Zr<sub>2</sub>BiLiSe<sub>6</sub> (Pmm2) by GGA-PBEsol => computed electronic band gap 0.32 eV
Zr<sub>3</sub>HfO<sub>8</sub> (P-4m2) by SCAN => computed electronic band gap 4.67 eV
Hf2SSeTe2 (P3m1), P3m1-type order, 40% pairs of dissimilar atoms by PET-OMat-S (machine-learned potential) (remark: doubtful: it includes the strain energy of another functional's geometry) => relative energy vs. the P3m1 ordering with 20% heteroatomic pairs 0.589 meV per atom
NiO, nanosheet by GGA-PBEsol => work function φ 4.96 eV
NbMo2ReS8, sheet, +2% biaxial strain in its plane by HSE06 => computed electronic band gap 1.33 eV
W<sub>3</sub>TiCN<sub>3</sub> (P3m1) by GGA-PBE => spin polarisation of the electronic states near the Fermi level -13.51 %
epsilon-InSe (P-6m2), -1.6% biaxial strain in the (0001) plane by PBE+D3(BJ) => ε<sub>zz</sub> (z normal to the (0001) plane) 1.216 %
HfTaVC<sub>3</sub> (P3m1) by GGA-PBEsol => ΔH<sub>f</sub> -0.72 eV per atom